{"compound": "B5N2P3", "space_group": "Imm2", "method": "HSE06@PBE", "calculated smallest direct gap [eV]": 1.568}
{"compound": "MgZn₂O₃", "space_group": "#9", "system": "-4.5% uniaxial deformation along [001]", "method": "optB88-vdW", "effective mass of electrons [m_0]": 0.25}
{"compound": "InBP₂", "space_group": "#160", "system": "+1.5% (101̄0) biaxial strain", "method": "PBE", "(101̄0) out-of-plane strain [%]": -1.093}
{"compound": "tetragonal perovskite lead titanate", "system": "+2.4% (001) biaxial strain, out-of-plane dimension fixed", "method": "HSE06", "calculated band-gap energy [eV]": 2.97}
{"compound": "CuAgCr2Ti2S8", "space_group": "Imm2", "system": "+3% uniaxial strain along [100]", "method": "r2SCAN", "maximum site-projected spin moment [μB]": 2.998, "energy relative to the unstrained structure [meV/atom]": 5.123, "uniaxial normal stress (compression negative) [GPa]": 3.066}
{"compound": "Zr2Ti2Hf3Si5", "space_group": "C2", "system": "at 1.5 GPa", "method": "r2SCAN+rVV10", "density of states within about 0.4 eV of the Fermi energy [states/eV per atom]": 0.616}
{"compound": "InBeP", "space_group": "P4/nmm", "method": "PET-OMat-S (machine-learned potential)", "minimum optical phonon frequency ω_min at the Γ point (imaginary modes negative) [cm-1]": -28.90}
{"compound": "InGaAsSb", "space_group": "R3m", "system": "+1.5% biaxial strain in the (0001) plane", "method": "PET-OMAD-S (machine-learned potential)", "energy relative to the unstrained structure [meV/atom]": 3.568, "⟨σ_∥⟩ (tension positive) [GPa]": 1.290}
{"compound": "MgY₂Te₄", "space_group": "#187", "system": "-1% (0001) biaxial strain", "method": "r2SCAN", "effective mass of electrons [m_0]": 0.94}
{"compound": "Au₂HgInSn", "space_group": "#187", "method": "SCAN", "density of states within about 0.2 eV of the Fermi energy [states/eV per atom]": 0.335}
{"compound": "Pb7SnS4Se4", "space_group": "Cmmm", "method": "r2SCAN", "V/N [Å^3/atom]": 27.6}
{"compound": "PbTaNb₂O₆", "space_group": "#38", "method": "LDA", "ΔH_f [eV/atom]": -2.34}
{"compound": "MnCoNi₆", "space_group": "#123", "system": "+2% uniaxial deformation along [001]", "method": "PBE", "density of states within about 0.2 eV of the Fermi energy [states/eV per atom]": 1.095, "spin polarisation of the electronic states near the Fermi level [%]": -63.81, "maximum site-projected spin moment [μB]": 3.189}
{"compound": "wurtzite aluminum phosphide", "system": "cell parameters taken from GaP", "method": "HSE06@PBE", "calculated band-gap energy [eV]": 2.70, "experimental value": "unstrained AlP (F-43m): band gap 2.45 eV (300 K, indirect)"}
{"compound": "ordered Zr₀.₅Ti₀.₅O₂", "space_group": "#119", "system": "+0.5% uniaxial deformation along [110]", "method": "PBEsol", "unit cell dimension a [Å]": 3.892, "c-axis lattice parameter [Å]": 10.13, "ρ [g/cc]": 4.396, "nearest-neighbor distance averaged over all atoms [Å]": 1.980, "d_min(O–first shell) [Å]": 1.964, "maximum first-shell bond length around oxygen [Å]": 2.169, "experimental value": "unstrained Zr0.5Ti0.5O2 (orthorhombic, Pbcn): density 5.15 g/cm³ (theoretical density from unit cell)"}
{"compound": "α-quartz germanium dioxide", "space_group": "#154", "method": "PBEsol", "ΔH_f [eV/atom]": -1.70, "experimental value": "formation enthalpy -131.7 kcal/mol, or -1.904 eV/atom (quartz type)"}